With r2SCAN, we obtain for gadolinium incorporated on the yttrium sublattice in yttrium aluminum garnet (Y3Al5O12) (remark: this charge state isn't settled) a shortest Gd–O separation, defect charge +1 of 2.28 Å and an off-center displacement of Gd (charge state +1) of 0.02 Å.